Computed values

Q: What does ωB97X-D3(BJ) give for the transition state of the gas-phase ligand metathesis of RhCl3 with GeH4 yielding RhHCl2 and GeH3Cl (S = 0 pathway, step 2 of 2)?
A: The germanium–chlorine distance for the bond that the reaction forms is 2.50 Å and the Mayer bond order (MBO) of the Ge–Cl bond created during the reaction is 0.41.